First-principles data

optB88-vdW//rev-vdW-DF2 predicts that COOH adsorbed on the Mo(110) surface with 2.3 preadsorbed EtCp ligands per nm² (1.75 nm² of surface per periodic cell) (remark: the same calculation in rev-vdW-DF2 missed its lab check on clean surfaces; the clean surface's cell may differ in width) has a ΔE_ads relative to the clean surface (positive = weaker adsorption) of 0.24 eV.